Relaxed structures from a DFT study of SiH3SiH2SiH2 adsorbed on Co/Si-terminated CoSi(100) precovered with 3.4 CO per nm²

They can include metastable forms and reference structures, such as a clean host or a free molecule. Learned potentials proposed many of the starting structures, and made any amorphous part.

A slab (C4Co48H7O4Si51), relaxed in rev-vdW-DF2 with the first 48 atoms held:
114
Lattice="12.4992 0 0 -3.1248 9.3744 0 0 0 25" pbc="T T F"
Co 0 2.219 6
Co 6.25 2.219 6
Co 3.125 5.344 6
Co 9.374 5.344 6
Co 0 8.469 6
Co 6.25 8.469 6
Si 0.983 0 6.055
Si 7.232 0 6.055
Si 4.107 3.125 6.055
Si 10.357 3.125 6.055
Si 0.983 6.25 6.055
Si 7.232 6.25 6.055
Si 4.687 0.58 6.874
Si 10.937 0.58 6.874
Co 2.468 1.562 6.929
Co 8.718 1.562 6.929
Si 1.562 3.704 6.874
Si 7.812 3.704 6.874
Co -0.657 4.687 6.929
Co 5.593 4.687 6.929
Si -1.562 6.829 6.874
Si 4.687 6.829 6.874
Co 2.468 7.812 6.929
Co 8.718 7.812 6.929
Co 4.687 2.468 8.21
Co 10.937 2.468 8.21
Co 1.562 5.593 8.21
Co 7.812 5.593 8.21
Co -1.562 8.718 8.21
Co 4.687 8.718 8.21
Si 0.58 1.562 8.264
Si 6.829 1.562 8.264
Si 3.704 4.687 8.264
Si 9.954 4.687 8.264
Si 0.58 7.812 8.264
Si 6.829 7.812 8.264
Co 5.344 0 9.139
Co 11.594 0 9.139
Si 3.125 0.983 9.084
Si 9.374 0.983 9.084
Co 2.219 3.125 9.139
Co 8.469 3.125 9.139
Si 0 4.107 9.084
Si 6.25 4.107 9.084
Co -0.906 6.25 9.139
Co 5.344 6.25 9.139
Si 3.125 7.232 9.084
Si 9.374 7.232 9.084
Co 0.013 2.228 10.415
Co 6.268 2.217 10.417
Co 3.134 5.348 10.42
Co 9.37 5.344 10.443
Co 0.013 8.465 10.419
Co 6.258 8.462 10.424
Si 0.987 0.002 10.483
Si 4.113 3.131 10.478
Si 10.36 3.143 10.49
Si 7.233 6.242 10.515
Si 0.991 6.257 10.499
Si 4.109 9.373 10.485
Si 4.699 0.553 11.287
Si 10.952 0.582 11.271
Co 2.458 1.569 11.328
Co 8.712 1.573 11.329
Si 1.581 3.701 11.291
Si 7.83 3.707 11.308
Co -0.653 4.701 11.346
Co 5.608 4.675 11.331
Si -1.552 6.815 11.298
Si 4.697 6.798 11.312
Co 2.463 7.801 11.368
Co 8.71 7.809 11.354
Co 4.707 2.427 12.575
Co 10.98 2.456 12.59
Co 1.623 5.57 12.621
Co -1.526 8.687 12.591
Co 4.704 8.697 12.596
Si 0.597 1.508 12.833
Si 6.837 1.483 12.847
Co 7.886 5.574 12.756
Si 6.819 7.808 12.792
Si 3.727 4.61 12.857
Si 9.995 4.605 12.895
Si 0.592 7.745 12.879
Si 3.181 0.87 13.41
Si 9.446 0.873 13.4
Si 6.283 3.931 13.401
Si 0.084 4.01 13.429
Co 5.401 6.103 13.541
Si 3.209 7.146 13.512
Si 9.451 7.164 13.462
Co 2.192 9.296 13.548
Co 8.484 9.295 13.524
Co 2.227 2.97 13.571
Co 8.478 2.962 13.563
Co -0.887 6.109 13.579
H 5.222 0.531 14.951
Si 7.148 6.022 14.971
C 11.812 0.176 15.25
C 8.651 2.841 15.307
C 2.236 2.901 15.323
C -0.891 6.188 15.329
Si 4.398 6.29 15.547
Si 2.736 8.375 15.574
H 7.525 7.273 15.704
H 7.326 4.944 15.993
H 3.62 5.128 16.068
H 3.809 9.08 16.338
O 11.975 0.395 16.373
O 8.791 2.715 16.448
O 2.214 2.811 16.475
O -0.912 6.244 16.483
H 1.65 7.903 16.484
H 5.051 6.95 16.727

A slab (C4Co48H7O4Si51), relaxed in rev-vdW-DF2 with the first 48 atoms held:
114
Lattice="12.4992 0 0 -3.1248 9.3744 0 0 0 25" pbc="T T F"
Co 0 2.219 6
Co 6.25 2.219 6
Co 3.125 5.344 6
Co 9.374 5.344 6
Co 0 8.469 6
Co 6.25 8.469 6
Si 0.983 0 6.055
Si 7.232 0 6.055
Si 4.107 3.125 6.055
Si 10.357 3.125 6.055
Si 0.983 6.25 6.055
Si 7.232 6.25 6.055
Si 4.687 0.58 6.874
Si 10.937 0.58 6.874
Co 2.468 1.562 6.929
Co 8.718 1.562 6.929
Si 1.562 3.704 6.874
Si 7.812 3.704 6.874
Co -0.657 4.687 6.929
Co 5.593 4.687 6.929
Si -1.562 6.829 6.874
Si 4.687 6.829 6.874
Co 2.468 7.812 6.929
Co 8.718 7.812 6.929
Co 4.687 2.468 8.21
Co 10.937 2.468 8.21
Co 1.562 5.593 8.21
Co 7.812 5.593 8.21
Co -1.562 8.718 8.21
Co 4.687 8.718 8.21
Si 0.58 1.562 8.264
Si 6.829 1.562 8.264
Si 3.704 4.687 8.264
Si 9.954 4.687 8.264
Si 0.58 7.812 8.264
Si 6.829 7.812 8.264
Co 5.344 0 9.139
Co 11.594 0 9.139
Si 3.125 0.983 9.084
Si 9.374 0.983 9.084
Co 2.219 3.125 9.139
Co 8.469 3.125 9.139
Si 0 4.107 9.084
Si 6.25 4.107 9.084
Co -0.906 6.25 9.139
Co 5.344 6.25 9.139
Si 3.125 7.232 9.084
Si 9.374 7.232 9.084
Co 0.014 2.228 10.415
Co 6.268 2.217 10.417
Co 3.135 5.348 10.419
Co 9.37 5.344 10.443
Co 0.013 8.466 10.419
Co 6.258 8.462 10.424
Si 0.988 0.003 10.483
Si 7.234 -0.001 10.485
Si 4.113 3.131 10.477
Si 10.361 3.143 10.489
Si 7.234 6.242 10.515
Si 0.991 6.257 10.498
Si 4.7 0.553 11.287
Si 10.953 0.582 11.271
Co 2.458 1.57 11.328
Co 8.712 1.573 11.329
Si 1.582 3.701 11.291
Si 7.83 3.708 11.308
Co -0.653 4.701 11.345
Co 5.608 4.675 11.331
Si -1.551 6.815 11.298
Si 4.698 6.798 11.312
Co 2.464 7.801 11.369
Co 8.71 7.809 11.354
Co 4.707 2.427 12.575
Co 10.981 2.456 12.59
Co 1.624 5.57 12.621
Co -1.526 8.687 12.592
Co 4.704 8.697 12.595
Si 0.597 1.508 12.833
Si 6.838 1.484 12.848
Co 7.886 5.575 12.755
Si 6.819 7.808 12.792
Si 3.728 4.61 12.857
Si 9.995 4.606 12.894
Si 0.592 7.745 12.88
Si 3.181 0.87 13.411
Si 9.445 0.874 13.399
Si 6.284 3.932 13.402
Si 0.083 4.01 13.428
Co 5.402 6.104 13.54
Si 3.211 7.145 13.513
Si 9.452 7.164 13.462
Co 2.192 9.296 13.549
Co 8.483 9.294 13.524
Co 2.226 2.971 13.57
Co 8.479 2.963 13.563
Co -0.887 6.109 13.578
H 5.22 0.53 14.952
Si 7.149 6.02 14.97
C 11.803 0.175 15.251
C 8.658 2.845 15.306
C 2.226 2.908 15.322
C -0.882 6.188 15.327
Si 4.404 6.289 15.548
Si 2.747 8.38 15.574
H 7.529 7.27 15.704
H 7.323 4.942 15.992
H 3.624 5.127 16.069
H 3.824 9.09 16.328
O 11.96 0.394 16.375
O 8.806 2.723 16.447
O 2.195 2.822 16.475
O -0.895 6.245 16.482
H 1.667 7.917 16.494
H 5.054 6.948 16.73

A slab (C4Co48H7O4Si51), relaxed in rev-vdW-DF2 with the first 48 atoms held:
114
Lattice="12.4992 0 0 -3.1248 9.3744 0 0 0 25" pbc="T T F"
Co 0 2.219 6
Co 6.25 2.219 6
Co 3.125 5.344 6
Co 9.374 5.344 6
Co 0 8.469 6
Co 6.25 8.469 6
Si 0.983 0 6.055
Si 7.232 0 6.055
Si 4.107 3.125 6.055
Si 10.357 3.125 6.055
Si 0.983 6.25 6.055
Si 7.232 6.25 6.055
Si 4.687 0.58 6.874
Si 10.937 0.58 6.874
Co 2.468 1.562 6.929
Co 8.718 1.562 6.929
Si 1.562 3.704 6.874
Si 7.812 3.704 6.874
Co -0.657 4.687 6.929
Co 5.593 4.687 6.929
Si -1.562 6.829 6.874
Si 4.687 6.829 6.874
Co 2.468 7.812 6.929
Co 8.718 7.812 6.929
Co 4.687 2.468 8.21
Co 10.937 2.468 8.21
Co 1.562 5.593 8.21
Co 7.812 5.593 8.21
Co -1.562 8.718 8.21
Co 4.687 8.718 8.21
Si 0.58 1.562 8.264
Si 6.829 1.562 8.264
Si 3.704 4.687 8.264
Si 9.954 4.687 8.264
Si 0.58 7.812 8.264
Si 6.829 7.812 8.264
Co 5.344 0 9.139
Co 11.594 0 9.139
Si 3.125 0.983 9.084
Si 9.374 0.983 9.084
Co 2.219 3.125 9.139
Co 8.469 3.125 9.139
Si 0 4.107 9.084
Si 6.25 4.107 9.084
Co -0.906 6.25 9.139
Co 5.344 6.25 9.139
Si 3.125 7.232 9.084
Si 9.374 7.232 9.084
Co 0.012 2.217 10.416
Co 6.257 2.22 10.415
Co 3.141 5.354 10.417
Co 9.394 5.356 10.414
Co 0.009 8.472 10.416
Co 6.264 8.471 10.423
Si 7.235 0.007 10.489
Si 4.109 3.131 10.49
Si 10.363 3.129 10.486
Si 0.99 6.258 10.488
Si 7.241 6.257 10.494
Si -2.149 9.369 10.513
Si 4.695 0.569 11.291
Si 10.949 0.566 11.307
Co 2.454 1.567 11.345
Co 8.705 1.573 11.335
Si 1.583 3.688 11.288
Si 7.819 3.686 11.285
Co -0.647 4.683 11.333
Co 5.583 4.689 11.337
Si -1.543 6.807 11.306
Si 4.702 6.814 11.309
Co 2.457 7.82 11.348
Co 8.723 7.789 11.407
Co 4.725 2.437 12.596
Co 10.982 2.468 12.591
Co 7.861 5.527 12.573
Co 1.63 5.562 12.59
Co -1.533 8.662 12.617
Co 4.707 8.7 12.597
Si 6.823 7.755 12.834
Si 0.589 1.478 12.924
Si 6.844 1.495 12.881
Si 3.741 4.625 12.873
Si 9.978 4.622 12.867
Si 0.603 7.736 12.87
Si 3.17 0.868 13.415
Si 9.427 0.913 13.43
Si 0.104 3.981 13.415
Si 6.328 4.003 13.428
Si 3.199 7.148 13.447
Co -0.816 6.071 13.541
Co 8.379 9.322 13.524
Co 2.255 2.991 13.563
Co 8.481 3.002 13.563
Co 5.382 6.11 13.581
Si 9.509 7.058 13.557
Co 2.213 9.253 13.566
H 4.858 5.72 14.944
H 11.55 0.237 15.064
C 5.241 0.16 15.294
C 8.656 3.128 15.303
C 2.388 3.164 15.302
C -0.723 6.204 15.284
Si 8.375 7.891 15.381
Si 6.333 6.699 15.63
H 8.102 0.081 16.377
O 5.117 0.409 16.416
O 8.798 3.22 16.446
O 2.492 3.309 16.443
O -0.65 6.309 16.432
H 6.765 5.522 16.463
H 9.146 8.093 16.654
Si 5.057 8.102 17.012
H 3.671 7.576 17.201
H 5.731 8.243 18.338

A slab (C4Co48H7O4Si51), relaxed in rev-vdW-DF2 with the first 48 atoms held:
114
Lattice="12.4992 0 0 -3.1248 9.3744 0 0 0 25" pbc="T T F"
Co 0 2.219 6
Co 6.25 2.219 6
Co 3.125 5.344 6
Co 9.374 5.344 6
Co 0 8.469 6
Co 6.25 8.469 6
Si 0.983 0 6.055
Si 7.232 0 6.055
Si 4.107 3.125 6.055
Si 10.357 3.125 6.055
Si 0.983 6.25 6.055
Si 7.232 6.25 6.055
Si 4.687 0.58 6.874
Si 10.937 0.58 6.874
Co 2.468 1.562 6.929
Co 8.718 1.562 6.929
Si 1.562 3.704 6.874
Si 7.812 3.704 6.874
Co -0.657 4.687 6.929
Co 5.593 4.687 6.929
Si -1.562 6.829 6.874
Si 4.687 6.829 6.874
Co 2.468 7.812 6.929
Co 8.718 7.812 6.929
Co 4.687 2.468 8.21
Co 10.937 2.468 8.21
Co 1.562 5.593 8.21
Co 7.812 5.593 8.21
Co -1.562 8.718 8.21
Co 4.687 8.718 8.21
Si 0.58 1.562 8.264
Si 6.829 1.562 8.264
Si 3.704 4.687 8.264
Si 9.954 4.687 8.264
Si 0.58 7.812 8.264
Si 6.829 7.812 8.264
Co 5.344 0 9.139
Co 11.594 0 9.139
Si 3.125 0.983 9.084
Si 9.374 0.983 9.084
Co 2.219 3.125 9.139
Co 8.469 3.125 9.139
Si 0 4.107 9.084
Si 6.25 4.107 9.084
Co -0.906 6.25 9.139
Co 5.344 6.25 9.139
Si 3.125 7.232 9.084
Si 9.374 7.232 9.084
Co -0.006 2.211 10.436
Co 6.276 2.227 10.429
Co 3.132 5.343 10.411
Co 0.017 8.457 10.403
Co 6.263 8.463 10.43
Si 7.244 0.015 10.476
Si 4.121 3.143 10.469
Si 10.354 3.128 10.514
Co 9.347 5.328 10.479
Si 7.232 6.239 10.518
Si 0.986 6.256 10.472
Si -2.132 9.369 10.458
Si 4.696 0.564 11.274
Si 10.943 0.583 11.285
Co 2.49 1.568 11.306
Co 8.739 1.586 11.35
Si 1.58 3.695 11.283
Si 7.819 3.729 11.344
Co 5.61 4.696 11.344
Si -1.557 6.813 11.287
Si 4.695 6.808 11.293
Co 2.457 7.824 11.322
Co -0.663 4.682 11.359
Co 8.7 7.798 11.371
Co 4.697 2.429 12.574
Co 1.585 5.577 12.571
Co -1.483 8.717 12.556
Co 4.689 8.688 12.583
Si 0.65 1.479 12.712
Si 6.814 1.478 12.813
Co 11.004 2.424 12.768
Si 3.689 4.62 12.83
Si 0.611 7.762 12.843
Si 10.02 4.603 12.871
Si 6.814 7.782 12.861
Co 7.914 5.596 12.993
Si 9.376 0.833 13.408
Si 3.203 0.879 13.439
Si 6.214 3.956 13.421
Si 3.153 7.128 13.405
Co 2.247 2.971 13.543
Si 0.081 4.068 13.475
Si 9.527 7.28 13.459
Co 8.467 9.314 13.51
Co 8.407 2.946 13.587
Co 5.283 6.124 13.57
Co -0.91 6.208 13.552
Co 2.232 9.242 13.56
C 8.014 5.738 14.734
H 2.776 3.422 14.892
Si 11.538 1.651 14.978
H -0.882 6.801 14.98
H 8.653 9.271 15.066
C 8.194 2.775 15.326
C 5.132 6.237 15.32
C 2.313 9.359 15.307
Si 1.018 2.856 15.413
Si -0.342 5.237 15.548
O 8.094 5.797 15.891
H 10.544 1.741 16.095
H 0.847 5.76 16.288
O 5.483 0.072 16.459
O 7.969 2.648 16.454
H -1.42 4.811 16.491
O 4.968 6.321 16.461
H 1.443 3.084 16.835
